Simulation summary

ZnO (space group P6cc)
functional: hybrid DFT (HSE06)
E<sub>f</sub>: -1.4 eV/atom
expt.: ZnO (zincite, P63mc): formation enthalpy -348.28 kJ/mol (298 K)

MoHf<sub>4</sub>N<sub>5</sub> (space group I4/m)
functional: DFT (r2SCAN)
E<sub>f</sub>: -1.6 eV/atom